First-principles data

Within HSE06+D3(BJ), a neutral I-on-Te antisite (next to 1 Cr and 2 Te) in CrTe2I (C2/m) (24-atom cell) (remark: doubtful: the moment doesn't fit the electron count, so bands are partly filled on this k-mesh) is found to have a computed widest gap near the Fermi level of 0.361 eV, a computed gap between filled and empty levels of 0.000 eV, a net spin moment of the cell of 16 μB and a largest spin moment on one atom of 3.388 μB. Pt substituting for Ti (PtTi) in B2 TiCo (1/16 substitution) was studied in DFT-r2SCAN, where its density of states within about 0.4 eV of the Fermi level equals 0.585 states/eV per atom, its spin polarisation near the Fermi level equals 43.69 %, its net spin moment of the cell equals 11.55 μB and its largest spin moment on one atom equals 1.381 μB. Within vdW-DF3-opt2, the (110) surface of V3Rh7 (C2/m) (14.5 Å film) (remark: doubtful: it includes the strain energy of another functional's geometry) is found to have a surface energy of 2.92 J/m². the Ag₂HgSiSe₃Te(010) surface (Cm) (12.5 Å slab) was studied in DFT-HSE06, where its surface energy equals 0.22 J/m².